BaMg2Sb2 (C2/c, monoclinic) / PBEsol / E_form: -0.69 eV per atom
Bi4S4ICl3 (P3m1, trigonal) / PET-OMat-S+D3(BJ) (machine-learned potential) / C44: 6.49 GPa / highest Γ-point phonon frequency of the simulation cell: 259.7 cm^-1 / excess enthalpy over a mechanical mixture of P3m1 BiSCl and P3m1 BiSI: 3.311 meV atom⁻¹ / Poisson's ratio from the Hill-averaged bulk and shear moduli: 0.274
CsNa2BiBr6 (R3, rhombohedral), +2.4% biaxial strain in the (0001) plane, other dimensions held / r2SCAN / energy relative to the unstrained structure: 4.008 meV atom⁻¹ / half-trace of the in-plane stress tensor (compression negative): 0.709 GPa
Cs2Hg3Sn2S8 (P-1, triclinic) / HSE06 / E_form: -0.63 eV per atom